First-principles data

According to r2SCAN meta-GGA, transjordanite (dinickel phosphide) has a ΔHf of -0.49 eV atom⁻¹. Experiment gives Ni2P (P-62m) a formation enthalpy of -44.17 kcal/mol, or -0.6385 eV/atom (298 K).
At the rev-vdW-DF2 level, Bi2TeI in R-3m shows a ΔHf of -0.24 eV atom⁻¹.
According to r2SCAN meta-GGA, Li2Si3B2O10 in I-42d, no. 122 has a ΔHf of -2.75 eV atom⁻¹.
According to r2SCANh, NaCaTi2VSiO10 in P1 has a ΔHf of -3.09 eV atom⁻¹.